{"compound": "surface reaction CH3OH* → CH3O* + H* over Ru(0001) at a chd coverage of 1.9 per nm²", "system": "1.59 nm² cell, chd: 1,3-cyclohexadiene", "method": "r2SCAN+rVV10//rev-vdW-DF2", "remark": "the same calculation in rev-vdW-DF2 missed its lab check on clean surfaces' barriers", "intrinsic activation energy of the surface step, from the adsorbed reactant [eV]": 0.61, "reverse activation barrier from the separately adsorbed products [eV]": 1.39}
{"compound": "the reaction HI* → H* + I* on Mo(110) precovered with 1.7 C6H6 per nm²", "system": "1.75 nm² cell", "method": "rev-vdW-DF2", "remark": "this method missed its lab check on clean surfaces' barriers", "intrinsic activation energy of the surface step, from the adsorbed reactant [eV]": 0.02, "reverse activation barrier from the separately adsorbed products [eV]": 2.52}
{"compound": "reaction AlH(Cp)* → AlH* + (Cp)* on Al/Cu-terminated θ-CuAl2(101)", "method": "rev-vdW-DF2", "remark": "this method missed its lab check; DFT didn't follow the whole path", "intrinsic activation energy of the surface step, from the adsorbed reactant [eV]": 0.65}
{"compound": "the reaction HI* → H* + I* on Ir(111) precovered with 7.8 Cl per nm²", "system": "1.03 nm² cell", "method": "RPBE//rev-vdW-DF2", "remark": "the layer rearranges into a higher form than its reference, and a lower one may exist; the search may have missed a lower arrangement of the layer; the reactant is unbound in this method, so this means little", "intrinsic activation energy of the surface step, from the adsorbed reactant [eV]": 0.26}